First-principles data

Formula	Symmetry	Theory	Energy of mixing from CsVN2 and KVN2 in the Fd-3m structure [meV/atom]
CsKV2N4	I-4m2	HSE06	-3.736